DFT results

## dissociation of BiF2 into BiF and F in the gas phase
CCSD(T)//ωB97X-D3(BJ) results
remark: not checked against measurements
ΔE_diss(0 K): 3.79 eV

## amorphous phase of InGaZnO4 (3 K/ps quench), Zn atom (bonded to 4 O; 2.86 Å from the defect) at interstitial H (charge +1; as a hydroxyl; nearest metals Zn at 2.5 Å, In at 2.6 Å, Ga at 2.9 Å, Zn at 2.9 Å and Zn at 3.1 Å)
r²SCAN results
remark: such values missed their lab check; a learned potential made the glass; includes a lasting rearrangement of the glass; the sign means little, as η is near 1
⁶⁷Zn quadrupolar coupling constant C_Q: 41.8 MHz
EFG asymmetry parameter η: 0.92

## gaseous CF3CHFCHF2, name: 1,1,1,2,3,3-hexafluoropropane
CCSD(T)//ωB97X-D3(BJ) results
VIE: 13.28 eV
adiabatic ionization energy: 12.00 eV

## pre-reaction complex in the gas-phase reaction of HfI4 with cyclo[OSiH2OSiH2OSiH2OSiH2] to give Hf(OSiH2OSiH2OSiH2OSiH2I)I3, singlet; second reactant: a molecular model of a siloxane ring of four Si; surface modeled: silica
ωB97X-D3(BJ) results
ΔS with respect to the free reactants at 298 K and 1 bar: -182.5 J/(mol K)
overall charge on the first reactant's atoms by Hirshfeld (stockholder) partitioning: -0.03 e

## Cu2O(100) surface bearing 5.6 bridging OH groups per nm², representing the native oxide of copper, reaction O-H* + Ru(chd)(CO)3 → O-Ru(CO)3(chd·H)* (Ru(chd)(CO)3 = tricarbonyl(1,3-cyclohexadiene)ruthenium), 1.43 nm² supercell, gas pressure 10 Pa
transition-state theory on optB88-vdW//r2SCAN+rVV10 results
remark: r2SCAN+rVV10 missed its lab check on sticking probabilities; a lower path may exist; with estimated vibrations
decadic logarithm of the rate coefficient in s⁻¹ for reaction out of the adsorbed state at 250 °C: -1.3

## neutral Cu atom interacting with a neutral Ga atom in vacuum, spin-polarized (unrestricted), lowest state found
scalar-relativistic MP2 results
remark: less sure, as one determinant describes the pair poorly; unlike r2SCAN's
twice the total spin projection (2S_z) at 0.7 Å: 0.00

## gas-phase dissociative ionization e⁻ + SnCl2(NEt2) → SnCl2⁺ + NEt2 + 2 e⁻
ωB97M-V//ωB97X-D3(BJ) results
remark: not checked against measurements
thermochemical threshold at 0 K: 10.99 eV

## periodic (101) heterostructure of rutile-structured TiO2 and SiO2, alternating 2 and 1 cation planes, relaxed to zero stress, space group P21/c, ideal rutile axes, single-domain response at constant strain and 0 K
GGA-PBEsol results
remark: the same calculation in r2SCAN+rVV10 missed its lab check; undoped rutile TiO2 comes out much too soft
out-of-plane dielectric constant between fields of ±1 MV/cm: 39.3
polarization change ΔP⊥ under 1 MV/cm applied normal to the layers: 3.39 μC/cm²
energy storage density at 1 MV/cm perpendicular to the layers: 1.69 J/cm³